Compound	Symmetry	System	Method	Ar vibrational energy ħω (lowest of three modes, frozen host lattice) [meV]	ħω_2 of Ar in the frozen host (ω1 ≤ ω2 ≤ ω3) [meV]	Highest Ar vibrational frequency ħω in the rigid-lattice approximation [meV]
cobalt disilicide (CoSi2)	Fm-3m	interstitial Ar atom (Ar_{i}), most stable configuration, Ar on the site of a displaced Co atom, 8 Si and 1 Co neighboring Ar, host Co left off lattice positions	r2SCAN	23	23	29
dititanium nitride (Ti2N)	P4_2/mnm	one Ar atom captured by the N monovacancy, Ar adjacent to 6 Ti	r2SCAN	35	36	43